First-principles data

Q: What does PBEsol + Landauer transport give for the Σ5 (210)[001] symmetric tilt grain boundary in CsCl-type NiAl (remark: the same calculation in r2SCAN missed its lab check on pure metals' clean boundaries)?
A: The specific resistance is 0.782 fΩ m², the mean electron reflection probability is 44.4 % and the Landauer conductance per area is 0.5679 ×10¹⁵ S/m².

Q: What does PBEsol + Landauer transport give for the Rh/Si/Rh sandwich with fcc (111) leads and an Si coverage of 3.6 atoms/nm² (stack given from the bottom upwards, close-packed rows parallel, two leads in alignment) (remark: the same calculation in r2SCAN missed its lab check on sharp joins of pure metals; an idealized interface; a lower structure may exist)?
A: The specific resistance is 0.238 fΩ m², the mean electron reflection probability is 34.0 % and the Landauer conductance per area is 1.429 ×10¹⁵ S/m².

Q: What does r²SCAN + Landauer transport give for the C11b MoSi2(110) / 4 atomic planes of rock-salt TiN(001) / C11b MoSi2(110) junction (layers named in order from the bottom, domain matching 6:12:6 in surface cells, strain within 2.5%, close-packed rows offset in azimuth by 3° then 3° relative to the preceding layer) (remark: this method missed its lab check on sharp joins of pure metals; an idealized interface; sensitive to the cell, as the crystal has few channels)?
A: The specific resistance is 13.2 fΩ m², the mean electron reflection probability is 59.3 % and the Landauer conductance per area is 0.04501 ×10¹⁵ S/m².

Q: What does r²SCAN + Landauer transport give for the Σ59 (7-13)[11-2] symmetric tilt grain boundary in rock-salt ZrN (remark: this method missed its lab check on pure metals' clean boundaries; may not be converged)?
A: The specific resistance is 1.58 fΩ m², the mean electron reflection probability is 63.5 % and the Landauer conductance per area is 0.4018 ×10¹⁵ S/m².